[vdW-DF-cx+U+SOC] 2H-CuAlO2 in P63/mmc, Pt substituting for Cu, 1 in 8: total spin magnetic moment of the cell = 0.960 μ_B, largest local spin magnetic moment μ_spin = 0.275 μ_B, largest orbital moment magnitude on any atom = 0.170 μ_B
[rVV10] h-BN, Zn on the B site, on 1 of 24 sublattice sites: total spin magnetic moment of the cell = 1 μ_B, largest local spin magnetic moment μ_spin = 0.142 μ_B
[optPBE-vdW] MnSe2O5 in C2/c, monoclinic, neutral Se_i defect, 32-atom simulation cell: total spin magnetic moment of the cell = 20 μ_B, largest local spin magnetic moment μ_spin = 4.490 μ_B
[N12] HfCrCN in Cm, monoclinic, Fe_Cr defect, 1-in-8 replacement (remark: doubtful: the moment doesn't fit the electron count, so bands are partly filled on this k-mesh): total spin magnetic moment of the cell = 2.587 μ_B, largest local spin magnetic moment μ_spin = 2.105 μ_B